crystal; symmetry; theory; energy of formation [eV per atom]
AgAl5; P2/m; MACE-MPA-0 (machine-learned potential); 0.00
Ni4Ag3Sn11; Amm2; PBE; -0.04
WGeO4; P2/c; PBE; -1.78
HfZrTi2Se8; Pm; MACE-MPA-0+D3(BJ) (machine-learned potential); -1.15
BiAlO2Te; I4mm; r²SCAN; -1.38
H2NbBiO6; R-3; PBEsol; -1.38
NiCu2Zn; P4/mmm; SevenNet-l3i5 (machine-learned potential); -0.13
GeHfO4; P21; PBE; -2.49